Computed values

Calculations on MgZn₃Te₄ (110) (space group I-42m) with r2SCAN+rVV10 yield a surface energy per unit area of 0.44 J/m^2. With r2SCAN+rVV10, we obtain for BiAuTe (110) (space group C2/c) a surface energy per unit area of 0.41 J/m^2.